First-principles data

Compound; System; Method; Remark; NQCC C_Q for ¹⁷O [MHz]
amorphous phase of InGaZnO4 (3 K/ps quench); "O atom (bonded to 3 In and 1 Ga; 2.53 Å from the defect) at an O vacancy holding one H (charge -1; as H on metal; the missing O was bonded to 2 In and 1 Zn; nearest metals In at 1.8 Å, In at 1.8 Å, Zn at 2.0 Å, Ga at 3.0 Å and Ga at 3.4 Å)"; LAK on r2SCAN geometries; "such values missed their lab check; a learned potential made the glass; metals trap two of the electrons, and in HSE06 such forms are almost never as stable as charge +1"; -3.07